Calculated properties

Crystal; Symmetry; Case; Functional; Result
(100)-oriented CoGe2Y surface; Cmcm; 6.1 Å thick layer; r2SCAN+rVV10; electronic density of states near the Fermi level (within about 0.2 eV) 0.687 states/eV per atom
(110)-oriented Al3Co2Ti surface; P4/mmm; 6.0 Å thick layer; LDA; electronic density of states near the Fermi level (within about 0.2 eV) 0.936 states/eV per atom
Ba5Mg; C2/m; (100) surface, 13.6 Å film; PBEsol; electronic density of states near the Fermi level (within about 0.2 eV) 1.637 states/eV per atom
Ti6GeSi2; P-62m; (10-10) surface, 11.9 Å film; PBEsol; electronic density of states near the Fermi level (within about 0.2 eV) 0.985 states/eV per atom
(10-10)-oriented Cu5In4Ni3 surface; P-3m1; 7.4 Å thick layer; PBEsol; electronic density of states near the Fermi level (within about 0.2 eV) 0.568 states/eV per atom
BaCuSe2; -; slab cut parallel to the (001) plane, thickness t ≈ 9 Å (ordered-cell indices), Te substitution at the outermost Se sites; r2SCAN; electronic density of states near the Fermi level (within about 0.2 eV) 0.346 states/eV per atom
Fe2Ni6Pd; -; slab cut parallel to the (001) plane, around 7 Å in thickness, indices relative to the ordered structure's axes; SOGGA; "electronic density of states near the Fermi level (within about 0.2 eV) 1.361 states/eV per atom; spin polarisation in the vicinity of the Fermi level -72.80 %; largest on-site spin moment 2.838 μ_B"
V2RhC; R3m; (11-20) surface, 7.1 Å film; r2SCAN; electronic density of states near the Fermi level (within about 0.2 eV) 0.906 states/eV per atom